Calculated properties

Within r2SCAN+rVV10, Ba4La3SrTe8 (R-3m) is found to have a reflectance (450 nm) of 22 %, a reflectance (550 nm) of 14 %, a reflectance (633 nm) of 10 % and a reflectance (650 nm) of 9 %.
ordered PdSn0.25Ge0.75 (Pm) was studied in r²SCAN, where its reflectance (450 nm) equals 56 %, its reflectance (550 nm) equals 58 %, its reflectance (633 nm) equals 57 % and its reflectance (650 nm) equals 57 %.
Within HSE, Ca2CuO6Rh (P21/c) is found to have a calculated band gap of 0.00 eV.
Al5Pd3Sr2 (Ibam) was studied in r²SCAN, where its interband ε2 (3 eV) equals 6.8 and its interband ε2 (5 eV) equals 6.0.
Within r²SCAN, GaSn (Cmcm) is found to have a states at the Fermi level of 0.44 per eV per atom.
Br6InK2U (C2/m) was studied in r2SCAN+U, where its electron density of states mass equals 0.80 m_e, its effective density of conduction states at 300 K equals 1.8e+19 per cm³, its distance to the next conduction band of its spin equals 0.03 eV, its distance to the conduction bottom of the other spin equals 0.32 eV, its hole mass equals 40 m_e and its hole density of states mass equals 11 m_e.
BaMn2O5Y (P4/mmm) was studied in r2SCAN+U, where its colour CIELAB (L*) equals 38, its colour CIELAB (a*) equals -4, its colour CIELAB (b*) equals -8 and its colour CIELAB (C*) equals 9.
ordered KAsSe1.5S0.5 (P1) was studied in HSE, where its calculated band gap equals 2.11 eV.